Calculated properties

InKO2 (P6_3/mmc) by DFT (LDA) => Voigt–Reuss–Hill shear modulus 57.37 GPa, E_Hill 146.3 GPa, elastic constant C11 205.2 GPa, elastic constant C12 80.94 GPa, elastic constant C13 55.77 GPa